* SrAl₂Ga₂S₇ (P1̄): DFT (LDA) (remark: doubtful: it includes the strain energy of another functional's geometry) ΔE_mix vs. C2/c SrGa₄S₇ and C2/c SrAl₄S₇ 2.043 meV/atom